DFT results

PBE0-D3(BJ)/SMD//B3LYP-D4 gives Si-N bond scission by aqueous H<sub>3</sub>PO<sub>4</sub> in Si(NHSiH<sub>3</sub>)F<sub>2</sub>-NHSiH<sub>3</sub> (a model cluster for Si3N4) (extra explicit waters: 3, etchant: 1 M, mechanism: associative) (remark: this method missed its lab check; ωB97M-V's Si-N barriers are far below those from measured etch rates) a Gibbs energy of activation at 25 °C taken as the largest increase from the reactants or any preceding minimum of 34.3 kJ/mol and a log10 of the Eyring rate constant per bond (s⁻¹) at 25 °C and 1 M etchant of 6.8.
ωB97M-V/C-PCM//B3LYP-D4 gives Si–Si bond breaking by HF attack on Si(SiH<sub>3</sub>)(OH)F-SiH<sub>3</sub> in water (cluster model for Si) (extra explicit waters: 3, etchant: 1 M, mechanism: associative) (remark: this method missed its lab check) a Gibbs energy of activation at 25 °C taken as the largest increase from the reactants or any preceding minimum of 88.5 kJ/mol and a log10 of the Eyring rate constant per bond (s⁻¹) at 25 °C and 1 M etchant of -2.7.
r2SCAN-D4/SMD//B3LYP-D4 predicts that Si-H oxidation in Si(GeH<sub>3</sub>)F<sub>2</sub>-H (SiGe model cluster) by CH3COOOH(aq) (3 additional explicit water molecules, 1 M etchant, stepwise oxidation) (remark: this method missed its lab check) has a Gibbs energy of activation at 25 °C taken as the largest increase from the reactants or any preceding minimum of 25.2 kJ/mol and a log10 of the Eyring rate constant per bond (s⁻¹) at 25 °C and 1 M etchant of 8.4.
ωB97M-V/C-PCM//B3LYP-D4 gives HCl attack on a GaCl<sub>2</sub>(H<sub>2</sub>O)-NH<sub>2</sub> cluster representing GaN with Ga–N bond rupture in aqueous medium (via initial addition of the incoming ligand to the metal, 1 M etchant as a preformed complex, 3 added explicit waters) (remark: this method missed its lab check; the metal has fewer neighbors than in many solids, so may react far more easily than its film; the metal may hold too few waters; ωB97M-V's barriers on metals are below measured ones) a Gibbs energy of activation at 25 °C taken as the largest increase from the reactants or any preceding minimum of 50.3 kJ/mol and a log10 of the reaction rate per bond in 1/s from the Eyring equation at 25 °C with the preassociated etchant complex at 1 M of 4.0.